First-principles data

1. trigonal tellurium in #152, I_Te: DD-RSH-CAM r_min(I–Te), charge state q = +1 3.04 Å, Δr(I) from the lattice site, q = +1 0.34 Å